At the PBEsol level, InPt2U2 (P4/mbm, no. 127) (remark: not the ground state) shows a volume of 21 A^3/atom.
According to r²SCAN+D3(BJ), Mo2Se8TaW (Imm2, no. 44) has a density of states within about 0.4 eV of the Fermi energy of 0.246 states/eV per atom.
According to r2SCAN, CaMgO8Y2 (Cm, no. 8) has a volume of 13 A^3/atom.
At the HSE06 level, CdPb3Sn2Te6 (C2/m, no. 12) shows a distance from cadmium to the closest atom in its first coordination shell of 3.064 Å and a first-shell Cd bond distance (max.) of 3.109 Å.
At the PET-OMAD-S (machine-learned potential) level, AgBiIn (R3m, no. 160) shows a B0 of 61 GPa.
At the PBEsol level, Y6CoBiSb (P-6) (remark: doubtful: the average over energy may be far from the value at the Fermi level itself, and can even change the other way) shows a density of states within about 0.2 eV of the Fermi energy of 1.296 states/eV per atom.
Experiment gives unstrained Ti (hexagonal) a band gap of 0 eV (a metal, no gap). According to r2SCAN, Ti (P6/mmm) (+1% uniaxial strain along [0001]) has a theoretical bandgap of 0.0 eV.
At the LAK level, Co3N (P6322) (spins alternating (0001) planes) shows a density of states within about 0.2 eV of the Fermi energy of 0.565 states/eV per atom and a largest on-site spin moment of 1.630 μB.
According to r2SCAN, Lu3Pb7 (Cmmm, no. 65) has a B0 of 56 GPa.
At the HSE06 level, Mg5ZnSe3Te3 (P3m1) (+0.75% biaxial strain in the (11-20) plane) shows a theoretical lowest direct band-gap energy E_dir of 2.437 eV, a harmonic average of the effective mass of holes over crystal directions of 0.408 m_0, an energy relative to the unstrained structure of 0.688 meV atom⁻¹ and a mean biaxial stress (tension positive) of 0.528 GPa.
According to PBEsol, Mo2InC (P63/mmc) has a heat of formation of -0.1 eV/atom.
At the HSE03 level, AgAuPd8 (P2/m, no. 10) shows a volume of 15 A^3/atom.
At the r²SCAN+D4 level, AuBaMg (P-62m, no. 189) (remark: doubtful: the cells may differ in a second way, such as a distortion that only some of them made, so their differences needn't come from the stated change) shows a density of states within about 0.2 eV of the Fermi energy of 0.731 states/eV per atom.
At the HSE06 level, AsHf6Sb2 (P-62m, no. 189) shows a volume of 21 A^3/atom.
At the PBEsol level, CuFeGa2 (P4/mmm, no. 123) (uniaxial strain ∥ [001]: -1.2%) shows a density of states within about 0.2 eV of the Fermi energy of 0.555 states/eV per atom, a Fermi velocity averaged over the Fermi surface of 4.181 10⁵ m/s, a spin polarization near the Fermi level of -33.63 %, a largest on-site spin moment of 1.507 μB, a magnetocrystalline anisotropy K per atom (K > 0 for an easy axis) of 0.054 meV atom⁻¹ and a magneto-crystalline anisotropy energy (MAE) per volume (positive values favour an easy axis) of 0.694 MJ/m³.
At the r2SCAN level, Ti8CoIr (P21/m) shows a theoretical bandgap of 0.0 eV.